Simulation summary

## TiNiSi-type TiPtGe (001), 11.2 Å film
PBEsol results
electron work function: 4.40 eV

## Co3Cu2Al2 in R3m
EAM (force field) results
K_0: 90 GPa

## Cd2Ge2P3As in C2
M11-L results
CBM effective mass: 0.08 mₑ

## ordered GaAlSTe₀.₅Se₁.₅ in P1, no. 1
MS2 results
remark: doubtful: it includes the strain energy of another functional's geometry
ΔE_f: -0.76 eV per atom

## Ir₂CoNi, (100) surface slab, about 7 Å thick
r²SCAN results
net magnetization: 0.79 μB per atom

## B2 IrAl in Pm3̄m, no. 221, Mo(Ir) defect, 12.5% Mo
PBEsol+DMFT results
highest long-lived on-site d-electron moment in the paramagnetic (PM) phase: 0.539 Bohr magnetons
maximum instantaneous local moment of a d shell: 1.806 Bohr magnetons

## Mg₂Fe₃Sn in R3̄m, no. 166, Cd(Mg) defect, 1 in 8
PBEsol results
substitution energy: 0.40 eV

## CaIrB (100) in C2/m, no. 12, 7.0 Å film
PBEsol results
E_surf: 2.01 J m-2

## ordered Cd₀.₂₅Hg₀.₂₅Zn₀.₅Te in Pmm2, no. 25, neutral V(Zn) defect, 32-atom cell, from the pure elements
LDA results
remark: doubtful
ΔE_f: 1.53 eV

## Zr₄ZnGa (101) in P4/mcc, no. 124, 6.1 Å film
HSE06 results
calculated band gap E_g: 0.00 eV

## YbPd₂Si (010) in Pnma, no. 62, 10.3 Å film
HISS results
calculated band gap E_g: 0.00 eV

## TaW2 in I4/mmm, neutral Ta-on-W antisite, 27-atom cell
OFR2 results
density of states within about 0.4 eV of the Fermi energy: 0.521 states/eV per atom

## In₆NPAs₄ in Pm, no. 6
HISS results
calculated electronic gap between occupied and empty levels: 0.000 eV

## Ag₂In₂GeO₆ (110) in C2/m, no. 12, 9.4 Å film
HSE06 results
E_surf: 1.00 J m-2

## CoS₂Cl₂ (001) in C2/m, no. 12, 20.9 Å film
TM results
remark: doubtful: it includes the strain energy of another functional's geometry
E_surf: 0.47 J m-2

## SnSi₅ in P1, no. 1, Ga(Si) defect (site 8 of 10), 1 in 30
r²SCAN results
cell parameter a: 3.960 angstrom
lattice parameter b: 7.982 angstrom
lattice parameter c: 8.947 angstrom
average distance from the impurity site to the 4 nearest atoms: 2.417 angstrom
change in cell volume per atom: 0.237 %